DFT results

Compound; Symmetry; System; Theory; Remark; Result; observed
cubic AgZr3; #223; Cd on the Ag site, substitution level 1/8; HSE06; -; electronic density of states near the Fermi level (within about 0.4 eV) 0.810 states/eV per atom; -
Sc4AsBi3; Cmmm; neutral Bi vacancy (site 2 of 2), 32-atom cell, from the pure elements; BLYP; doubtful: it includes the strain energy of another functional's geometry; energy of formation 2.05 eV; -
monoclinic Bi3SbTe6; #11; -; MACE-MPA-0 (machine-learned potential); -; "G_Hill 5.78 GPa; polycrystalline Young's modulus (Hill) 15.59 GPa; Voigt-Reuss-Hill Poisson ratio ν_VRH 0.348; polycrystalline longitudinal elastic wave velocity v_l 1.916 km/s; v_t (polycrystal) 0.926 km/s; Debye temperature from elastic wave velocities 92.75 K"; -
tetragonal Ba2Pt3Si4Zn; #115; neutral Zn on the Pt site (5-fold site), 30-atom cell, μ_i = μ_i(pure element); r2SCAN; -; energy of formation 1.64 eV; -
monoclinic Ca3LaPt8; #8; Y on the Ca site (next to 4 Ca and 12 Pt), substitution level 1/9; HSE06; doubtful: it includes the strain energy of another functional's geometry; energy of substitution -0.79 eV; -
orthorhombic CaCuLaNi; #38; (1 1 0)-oriented surface, film thickness 5.7 Å; r2SCAN; -; electronic density of states near the Fermi level (within about 0.2 eV) 0.735 states/eV per atom; -
monoclinic S7SeZr4; #8; 2D sheet, 3 ML; HSE06+D3; doubtful; E_vac − E_VBM 6.86 eV; -
tetragonal AgAl2Mn; #123; (1 1 0)-oriented surface, film thickness 9.8 Å; PBEsol; -; calculated band-gap energy 0.00 eV; -
orthorhombic MoW; #38; neutral Mo on the W site (site 3 of 3), 36-atom host supercell; TM; -; electronic density of states near the Fermi level (within about 0.4 eV) 0.577 states/eV per atom; -
Sr2GaTaO6; Fm-3m; P substituting for O, 1 in 18; HSE06; doubtful: the cell's symmetry or starting geometry may have kept it from a lower structure; "calculated largest E_g near the Fermi energy 1.289 eV; calculated energy gap between occupied and unoccupied states 0.997 eV"; -
monoclinic Cd2SSeTe4Zn4; #8; -; PBEsol; -; "directionally averaged hole effective mass (harmonic mean) 0.179 m0; ΔH_mix relative to Cd2Zn4STe5 (Cm) and Cd2Zn4SSe5 (Cm) 13.57 meV/atom"; -
Y9In3N2; P-3m1; Sn substituting for In (site 2 of 2), 1 in 6; PBEsol; -; electronic density of states near the Fermi level (within about 0.4 eV) 0.697 states/eV per atom; -
PtSn4-type IrSn4; -; (0 1 0)-oriented surface, film thickness 11.5 Å; PET-MAD-S 1.6 (machine-learned potential); -; surface energy 0.65 J m⁻²; -
orthorhombic Hf4TiZr3; #31; -; SevenNet-l3i5 (machine-learned potential); without LO-TO splitting; highest-frequency Γ mode without LO–TO splitting 147 cm^-1; -
WIr2In; P4/mmm; -; PBEsol; -; Debye temperature from elastic wave velocities 337.4 K; -
tetragonal MnPt; #123; Si on the Pt site, substitution level 1/16; PBEsol; doubtful: the run may have ended in a false, metastable or unconverged electronic or spin state; "electronic density of states near the Fermi level (within about 0.4 eV) 0.540 states/eV per atom; largest local magnetic moment (spin contribution) 3.467 μ_B"; -
tetragonal CrNNb; #129; neutral B interstitial, 24-atom host supercell; BLYP; -; electronic density of states near the Fermi level (within about 0.4 eV) 0.409 states/eV per atom; -
Cs2ZrBr5I; I4mm; K substituting for Cs, 1 in 8; DD-RSH-CAM; -; "calculated largest E_g near the Fermi energy 4.685 eV; calculated energy gap between occupied and unoccupied states 4.685 eV"; -
orthorhombic AlCo3Mn2; #65; (0 1 0)-oriented surface, film thickness 5.9 Å; PBEsol; -; "electronic density of states near the Fermi level (within about 0.2 eV) 1.041 states/eV per atom; spin polarisation of the electronic states near the Fermi level 12.35 %; largest local magnetic moment (spin contribution) 2.942 μ_B"; -
Rh3In; I4/mmm; (100) surface, 5.9 Å film; r2SCAN; -; electronic density of states near the Fermi level (within about 0.2 eV) 1.226 states/eV per atom; -
monoclinic BrF2HgRb; #11; (0 1 0)-oriented surface, film thickness 4.8 Å; r2SCAN; -; EA 3.16 eV; -
monoclinic Se8SnTaZr2; #6; 2D sheet, 2 ML; rVV10; -; cleaving energy 0.42 J m⁻²; -
monoclinic arsenic triselenide; #12; -; HSE06; -; "calculated largest E_g near the Fermi energy 1.073 eV; calculated energy gap between occupied and unoccupied states 1.073 eV"; As2Se3 (amorphous): optical gap = 1.76 eV (Tauc plot)
Nb2Ni2GeSi; Pmc21; -; HSE06; -; calculated band-gap energy 0.00 eV; -